First-principles data

Calculations on SrBi2Ta2O9 (100) on a Ge (100) substrate with r²SCAN+rVV10 yield an interfacial work of separation of 1.31 J/m², a shortest interatomic distance across the interface of 1.84 angstrom and an interface dipole potential of 0.888 eV.

Calculations on Ag3PS4 (110) on a ScAlN2 (010) [wurtzite (10-10)] substrate with r²SCAN+rVV10 yield an interfacial work of separation of 1.32 J/m², a shortest interatomic distance across the interface of 2.16 angstrom and an interface dipole potential of 1.21 eV.

With r²SCAN+rVV10, we obtain for I41/amd Sn(110) on I4/m Ti5Te4(100), fit 4 an interfacial work of separation of 0.828 J/m², a shortest interatomic distance across the interface of 2.88 angstrom and a CPD of 0.494 eV.

With r²SCAN+rVV10, we obtain for Fm-3m TiC(100) on Pm-3m PbTiO3(100) (remark: this method failed a lab check: work of separation) an interfacial work of separation of 1.30 J/m².

Calculations on GdGaO3 (001) on a CsHgF3 (110) substrate with r²SCAN+rVV10 yield an interfacial work of separation of 1.64 J/m², a shortest interatomic distance across the interface of 1.92 angstrom and an interface dipole potential of 0.614 eV.

Calculations on ZrS2 (0001) on a TeO3 (0001) substrate with r²SCAN+rVV10 yield an interfacial work of separation of 1.55 J/m², a shortest interatomic distance across the interface of 1.50 angstrom and an interface dipole potential of -0.982 eV.

Calculations on t-ZrO2 (101) on a hexagonal MoTe2 (0001) substrate with r²SCAN+rVV10 yield an interfacial work of separation of 0.479 J/m², a shortest interatomic distance across the interface of 3.30 angstrom and an interface dipole potential of 0.502 eV.

Calculations on R-3m Bi2Te2Se(0001) on I41/a BaMoO4(101) with r²SCAN+rVV10 yield an interfacial work of separation of 0.276 J/m², a shortest interatomic distance across the interface of 3.18 angstrom and an interface dipole potential of 0.511 eV.

Calculations on Pt5Se4 (001) on a NbAu2 (10-10) substrate with r²SCAN+rVV10 yield an interfacial work of separation of 3.07 J/m², a shortest interatomic distance across the interface of 2.51 angstrom and a CPD of 1.29 eV.

With r²SCAN+rVV10, we obtain for Cu2ZnGeSe4 (001) on a BaZnOS (010) substrate an interfacial work of separation of 0.515 J/m², a shortest interatomic distance across the interface of 2.31 angstrom and an interface dipole potential of 0.277 eV.

Calculations on ZrW2 (111) on a MgB9N (0001) substrate with r²SCAN+rVV10 (remark: this method failed a lab check: work of separation) yield an interfacial work of separation of 5.87 J/m².

Calculations on Sn (110) on a BiTi8O7 (010) substrate with r²SCAN+rVV10 yield an interfacial work of separation of 1.33 J/m², a shortest interatomic distance across the interface of 2.84 angstrom and a CPD of 1.39 eV.

Calculations on tetragonal MoO2 (100) on an Ir4Si5 (100) substrate with r²SCAN+rVV10 yield an interfacial work of separation of 1.60 J/m², a shortest interatomic distance across the interface of 1.68 angstrom and a CPD of 1.47 eV.

Calculations on Co2MnSi (110) on a KH (110) substrate, coincidence cell 4 with r²SCAN+rVV10 (remark: this method failed a lab check: work of separation) yield an interfacial work of separation of 1.05 J/m².

Calculations on Ti5Si3 (10-10) on an In (110) substrate with r²SCAN+rVV10 yield an interfacial work of separation of 2.71 J/m², a shortest interatomic distance across the interface of 2.72 angstrom and a CPD of -0.240 eV.

Calculations on BaMg2Bi2 (0001) on an ε-GaSe (0001) substrate with r²SCAN+rVV10 yield an interfacial work of separation of 0.265 J/m², a shortest interatomic distance across the interface of 3.14 angstrom and an interface dipole potential of 0.222 eV.

With r²SCAN+rVV10, we obtain for C2/m As2Te3(001) on R-3m Bi2Te2Se(0001) an interfacial work of separation of 0.292 J/m², a shortest interatomic distance across the interface of 3.36 angstrom and an interface dipole potential of 0.0457 eV.

With r²SCAN+rVV10, we obtain for Fm-3m Ca(111) on P63/m Nb3Se4(10-10) an interfacial work of separation of 1.65 J/m², a shortest interatomic distance across the interface of 2.76 angstrom and a CPD of -1.96 eV.

With r²SCAN+rVV10, we obtain for Pm-3m CuAu3(100) on R-3m LaCuO2(01-12) (remark: this method failed a lab check: work of separation) an interfacial work of separation of 1.35 J/m².

With r²SCAN+rVV10, we obtain for AuSn (10-10) on a SrTiO3 (100) substrate, coincidence cell 2 (remark: this method failed a lab check: work of separation) an interfacial work of separation of 0.739 J/m².

With r²SCAN+rVV10, we obtain for In6S7 (001) on an InSbS3 (001) substrate an interfacial work of separation of 0.486 J/m², a shortest interatomic distance across the interface of 2.93 angstrom and an interface dipole potential of 0.756 eV.

Calculations on Au (111) on a CaSb2O6 (11-20) substrate with r²SCAN+rVV10 (remark: this method failed a lab check: work of separation) yield an interfacial work of separation of 1.14 J/m².

Calculations on LiB3O5 (100) on a Ba3W2O9 (01-12) substrate with r²SCAN+rVV10 yield an interfacial work of separation of 0.636 J/m², a shortest interatomic distance across the interface of 1.52 angstrom and an interface dipole potential of 1.25 eV.

Calculations on RuAl (100) on a ZnSiAs2 (100) substrate with r²SCAN+rVV10 (remark: this method failed a lab check: work of separation) yield an interfacial work of separation of 4.05 J/m².